Simulation summary

When rhombohedral TaWGe$_{2}$ (tantalum tungsten germanide) in R$\bar{3}$m is calculated with PBE, the DOS near E$_{F}$ (about ±0.2 eV) is 0.854 states/eV per atom and the average band velocity magnitude at E$_{F}$ is 3.779 10⁵ m/s.
We ran MS2 on In2PSb in P3m1 and found that its DOS near E$_{F}$ (about ±0.2 eV) is 0.029 states/eV per atom.
When rocksalt ZrN in Fm$\bar{3}$m (under biaxial strain of -3% in the (001) plane) is calculated with RPBE, the DOS near E$_{F}$ (about ±0.2 eV) is 0.330 states/eV per atom, the average band velocity magnitude at E$_{F}$ is 10.03 10⁵ m/s, the energy relative to the unstrained structure is 43.51 meV/atom and the half-trace of the in-plane stress tensor (compression negative) is -20.37 GPa.
When orthorhombic SrCu$_{2}$O$_{3}$ (strontium copper oxide) in Cmmm (under biaxial strain of -2% in the (001) plane) is calculated with PBE, the DOS near E$_{F}$ (about ±0.2 eV) is 0.306 states/eV per atom and the energy relative to the unstrained structure is 14.91 meV/atom.
We ran PBEsol on orthorhombic CoCu intermetallic in Pmm2 (under biaxial strain of -0.75% in the (001) plane) and found that its DOS near E$_{F}$ (about ±0.2 eV) is 1.071 states/eV per atom, its spin polarization near E$_{F}$ is -68.67 %, its largest local spin magnetic moment μ$_{spin}$ is 1.575 Bohr magnetons, its energy relative to the unstrained structure is 1.611 meV/atom and its half-trace of the in-plane stress tensor (compression negative) is -2.683 GPa.
We ran LDA on cubic OsCo intermetallic in Pm$\bar{3}$m and found that its DOS near E$_{F}$ (about ±0.2 eV) is 1.733 states/eV per atom, its average band velocity magnitude at E$_{F}$ is 2.961 10⁵ m/s, its spin polarization near E$_{F}$ is -59.83 % and its largest local spin magnetic moment μ$_{spin}$ is 1.094 Bohr magnetons.
When rhombohedral AgZrS$_{2}$ (silver zirconium sulfide) in R3m is calculated with PBE, the DOS near E$_{F}$ (about ±0.2 eV) is 0.418 states/eV per atom and the average band velocity magnitude at E$_{F}$ is 4.557 10⁵ m/s.
We ran PW91 on Zr$_{2}$CSn MAX phase in P6$_{3}$/mmc and found that its DOS near E$_{F}$ (about ±0.2 eV) is 0.400 states/eV per atom.
When rhombohedral ZrCrN$_{2}$ (zirconium chromium nitride) in R$\bar{3}$m (under 6 GPa pressure) is calculated with PBEsol, the DOS near E$_{F}$ (about ±0.2 eV) is 0.207 states/eV per atom, the average band velocity magnitude at E$_{F}$ is 6.340 10⁵ m/s, the spin polarization near E$_{F}$ is -90.29 % and the largest local spin magnetic moment μ$_{spin}$ is 2.087 Bohr magnetons.
When ScN in Fm-3m (on the lattice of NbN) is calculated with PBEsol, the DOS near E$_{F}$ (about ±0.2 eV) is 0.037 states/eV per atom, the Voigt–Reuss–Hill shear modulus is 193.8 GPa, the Young's modulus E in the Hill approximation is 471.0 GPa, the elastic constant C$_{11}$ is 571.3 GPa, the elastic constant C$_{12}$ is 128.2 GPa and the elastic constant C$_{44}$ is 177.1 GPa.
When trigonal NiPd intermetallic in P$\bar{3}$m1 is calculated with LDA, the DOS near E$_{F}$ (about ±0.2 eV) is 2.007 states/eV per atom, the average band velocity magnitude at E$_{F}$ is 2.029 10⁵ m/s, the spin polarization near E$_{F}$ is -71.56 % and the largest local spin magnetic moment μ$_{spin}$ is 0.779 Bohr magnetons.
When hexagonal PtSi (platinum silicide) in P6$_{3}$/mmc is calculated with SCAN, the DOS near E$_{F}$ (about ±0.2 eV) is 0.326 states/eV per atom and the average band velocity magnitude at E$_{F}$ is 9.566 10⁵ m/s.